Calculated properties

NbFeSi2 in Pbam, (121) surface / DFT (r2SCAN) / surface energy 2.10 J/m²
GdBi11O12(SO3)6 (100) surface in No. 1 / DFT (r2SCAN) / surface energy 0.44 J/m²
ordered AlSb0.5As0.5 (110) surface in No. 31 / r2SCAN+rVV10 / surface energy 0.73 J/m²
Ba3Ca3Au2Si (10-10) surface in No. 189 / DFT (r2SCAN) / surface energy 0.40 J/m²
Sr2CdS2F2 (112) surface in No. 137 / DFT (r2SCAN) / surface energy 0.67 J/m²
Zr5Sb3O (10-12) surface in No. 193 / DFT (r2SCAN) / surface energy 1.06 J/m²
Fe3Te4 (210) surface in No. 227 / DFT (r2SCAN) (remark: perhaps lowered by a distortion) / surface energy 0.35 J/m²
Y4O3I4 (010) surface in No. 25 / r2SCAN+rVV10 / surface energy 0.95 J/m²
Ti4CoBe3 in R-3m, (12-38) surface / DFT (r2SCAN) / surface energy 2.54 J/m²
Sr3GeI2 in C2/m, (131) surface / DFT (r2SCAN) / surface energy 0.36 J/m²
ordered Zr1.5Ti1.5W2Se3S7 (0001) surface in No. 143 / r2SCAN+rVV10 / surface energy 0.15 J/m²
Li3MgCd2Te3Br3 in Pmn21, (010) surface / DFT (r2SCAN) / surface energy 0.15 J/m²